DFT results

Co3ZnGa2(100) (No. 123), half a layer of ZnGa2 termination above 3 Co; r²SCAN; isotropic surface stress f (tensile positive): 2.1 N/m
La6P5(10-1) (No. 12), La termination above La4P5; r²SCAN+rVV10; work function φ: 2.8 eV
walstromite (BaCa2Si3O9), lithium on the calcium site (Li(Ca)), site 2i at 0.27 0.22 0.49; r²SCAN with HSE06 band edges (remark: further charges may be stable); unpaired-spin count for q = 0: 1; unpaired-spin count for q = -1: 0.00
stannite Cu2CdSiTe4 (I-42m), Te vacancy, in the growth that favours it most; r²SCAN+rVV10 with HSE06 band edges (remark: further charges may be stable); defect formation energy at mid-gap: 2.41 eV
wurtz-kesterite Ag2CdSnS4, antimony on the tin site (Sb(Sn)); r²SCAN+rVV10 with HSE06 band edges (remark: further charges may be stable); free-to-bound emission linewidth at 300 K (hole capture in charge state -1): 0.38 eV
CaRu2GeP(101) (No. 107), P termination above Ru; r²SCAN; work function φ: 4.5 eV
As2Se2S (No. 12), sulfur on the arsenic site (S(As)), site 4i at 0.11 0 0.42, in the growth that favours it most; r²SCAN+rVV10 with HSE06 band edges (remark: further charges may be stable); defect formation energy at mid-gap: 0.62 eV
Ca2BiVO6 (No. 36), lead on the bismuth site (Pb(Bi)); r²SCAN with HSE06 band edges; acceptor ionization energy (0/-1): 1.50 eV; (0/-1) thermodynamic transition level below the conduction band edge: 2.70 eV